DFT results

Q: What does hybrid DFT (HSE06) give for CsRbK2Au2P2 [Pm]?
A: The mean separation ⟨d⟩ between rubidium and its 15 closest neighbors is 3.808 Å and the mean separation ⟨d⟩ between cesium and its 15 closest neighbors is 3.810 Å.

Q: What does hybrid DFT (HSE06) give for ordered CsK0.5Rb0.5AgSb [#6]?
A: The mean separation ⟨d⟩ between rubidium and its 15 closest neighbors is 4.133 Å and the mean separation ⟨d⟩ between potassium and its 15 closest neighbors is 4.139 Å.